Computed values

## HfO$_{2}$ (polar orthorhombic, No. 29) doped with Ca and Ta on 3.12% and 6.25% of the cation sites respectively, mechanically free, single SQS configuration Hf$_{29}$Ta$_{2}$CaO$_{64}$, uniform polarization flip, spacer layers turn polar and polar layers turn into spacers
DFT-LDA results
remark: not checked against measurements; another path to the same state is lower
ΔE$_{sw}$ (switching barrier): 126.5 meV per formula unit

## wurtzite-structure ZnO(10$\bar{1}$0) fluorinated with 11.9 F/nm², etch step *ZnF + HF(g) → *ZnF-F + H (on 1 O), where F is shared with Zn and Zn (HF splitting its H-F bond), Zn site with starting neighbours O 1.88 Å, O 1.93 Å, O 1.99 Å, F 2.05 Å, cell area 1.34 nm²
RPBE//r2SCAN+rVV10 results
remark: not checked against measurements; a higher saddle may lie on the way; the saddle covers only a later part of the step; the surface is metastable, as it has a lower form
ΔE‡ relative to the initial state of the path: 0.14 eV
transition state energy E$_{TS}$ referenced to the free reactants: -0.27 eV
overall activation energy (maximum energy increase from any state to any subsequent state): 0.30 eV

## amorphous oxide of In and Ga in the atomic ratio 1:2, Ga atom (bonded to 5 O at 1.89 to 1.99 Å), quenched sample no. 5, free of defects
r2SCAN with semicore states results
remark: such values missed their lab check; a learned potential made the glass
NQCC C_Q for Ga-71: -11.6 MHz

## diamond cubic silicon (space group Fd$\bar{3}$m, #227), complex of a substitutional Zn impurity and a substitutional Sn impurity, lowest formation energy configuration for each q
HSE06 hybrid DFT results
algebraically smallest eigenvalue of P$_{ij}$, the elastic dipole tensor, in the -2 charge state with E$_{F}$ at the valence-band edge (positive if the crystal expands): 7.6 eV
intermediate principal value of the elastic dipole tensor (positive = expansive) for charge state -2, Fermi level at the VBM: 8.5 eV
most positive principal value of the elastic dipole tensor for charge state -2, Fermi level pinned at the VBM (positive for an expansive defect): 8.5 eV

## alpha-quartz silica (space group P3$_{2}$21, #154), complex of O-site N and Si-site C, lowest formation energy configuration for each q
HSE06 hybrid DFT results
remark: the supercell may bias an open shell's anisotropy; not checked against measurements
CTL (0/-1) referenced to the valence band edge, cell volume changed hydrostatically by -1.5%: 3.938 eV
CTL (0/-1) referenced to the valence band edge, cell volume changed hydrostatically by +1.5%: 3.897 eV
(0/-1) charge transition level above the VBM at -2% biaxial strain in the (001) plane: 3.958 eV
(0/-1) charge transition level above the VBM at +2% biaxial strain in the (001) plane: 3.845 eV
(0/-1) charge transition level above the VBM at -1% strain under uniaxial stress along [100], most favorable defect orientation: 3.942 eV
(0/-1) charge transition level above the VBM at +1% strain under uniaxial stress along [100], most favorable defect orientation: 3.905 eV

## bare Ni(111), ordered monolayer of the carboxylic acid C3H6O2 (R-COOH → RCOO* + ½ H2, R = ethyl)
r2SCAN+rVV10 on rev-vdW-DF2 geometries results
remark: this kind of calculation missed its lab check
SAM packing density with the lowest energy per adsorbate (3.85 vs 4.81 vs 5.5): 4.81 molecules/nm²

## BiSbTe3 (space group P2/m), Sc on Bi's site, an ordered alloy
DD-RSH-CAM results
nearest-neighbour Sc–Te distance, charge state 0: 2.94 Å
displacement of Sc from the lattice site in charge state 0: 0.24 Å

## β-phase Ga$_{2}$O$_{3}$(010) surface after hydroxylation, with areal densities of 5.8 nm⁻² for terminal OH and 5.8 nm⁻² for bridging OH, reaction O-Ga(NMe2)2* + H2O → O-Ga(NMe2)(OH)* + HNMe2 (co-reactant's ligand exchange; following O-H* + Ga(NMe2)3 → O-Ga(NMe2)2* + HNMe2; the grafted Ga is bonded to one O and one OH of the surface), slab model with a 1.37 nm² lateral cell
HSE06-D3(BJ)//r2SCAN+rVV10 results
remark: r2SCAN+rVV10 missed its lab check on barriers; a higher saddle may lie on the way; other bonds change too; the path ends above the lowest product, and the step's own rise may be far lower; the saddle covers only a later part of the step
energetic span of the reaction path, desorption included (largest rise from any state to a later one): 0.81 eV